Simulation summary

With r2SCAN+rVV10 with HSE06 band edges, we obtain for the orthorhombic NdBO3(101)/tetragonal Ba2ZrS4(001) interface (remark: 4f levels left out) a valence band offset E_v(film) − E_v(substrate) of -1.73 eV and a conduction band offset E_c(film) − E_c(substrate) of 3.33 eV.
With r2SCAN+rVV10, we obtain for rhombohedral CaPtF6(01-12) deposited on tetragonal CuGaS2(101) a W_sep of 0.503 J/m2, a shortest interatomic distance across the interface of 1.99 Å and an interface dipole potential of 0.216 eV.